According to SevenNet-l3i5 (machine-learned potential), the lanthanum lutetium fluoride LaLuF6 (P2/m) has an arithmetic mean of the Voigt and Reuss shear moduli of 31.48 GPa and a Young's modulus (Voigt–Reuss–Hill average) of 83.57 GPa.
According to GGA-PBEsol, Zn4GeSiO8 (I-4) has a m_e* of 0.29 m0.
At the LDA level, Ag2PbAsI (P3m1) shows an E_form of -0.1 eV/atom.
At the GGA-PBEsol level, Sn9Ge3O16 (C222) shows a m_h* (harmonic average over directions) of 1.189 m0.
According to PET-MAD-S 1.6 (machine-learned potential), an ultrathin sheet of Hf2SnS3Se3 (biaxially strained in plane by -3%) has a strain energy of 18.81 meV atom⁻¹ and a mean normal membrane stress (tension positive) of -2.669 N/m.
According to PBE+SOC, Ag2Cl3 (R-3c) (remark: doubtful: it includes the strain energy of another functional's geometry) has an E_form of -0.5 eV/atom.
According to LDA, the tungsten vanadium sulfide W3VS8 (P-6m2) ((0001) biaxial strain, ε = -1.5%) (remark: doubtful: the run may have ended in a false, metastable or unconverged electronic or spin state) has a net spin moment of 0.0 μB/atom.
According to r²SCAN, the tantalum tungsten nitride TaW4N5 (R-3m) (8 GPa) has a D(E) averaged from about 0.2 eV below to about 0.2 eV above E_F of 0.615 states/eV per atom.
According to SevenNet-0+D3(BJ) (machine-learned potential), Th2N2S (I4/mmm) has a lowest zone-centre optic mode frequency (negative when imaginary) of 69.49 1/cm.
At the HSE level, wurtzite cadmium selenide (P63mc) shows a calculated E_g of 1.6 eV. Experiment gives CdSe (P63mc) a band gap of 1.7 eV (bulk).
At the GFN1-xTB (tight binding) level, the cobalt nickel silicide CoNi3Si4 (Pm) (+1% strain applied along the [010] axis) (remark: doubtful: it relaxed to a cell whose proportions differ from the given one's by over 8%) shows a strain energy of 0.302 meV atom⁻¹ and a tension-positive uniaxial stress of 0.702 GPa.
At the r²SCAN level, the strontium niobium carbide SrNb2C2 (P2/m) shows a cell parameter a of 5.030 Å, a unit cell dimension b of 3.269 Å, a c-axis length of 5.803 Å, a mass density of 5.614 g/cm³, a mean nearest-neighbour distance of 2.217 Å and a conventional-cell β of 112.8 °.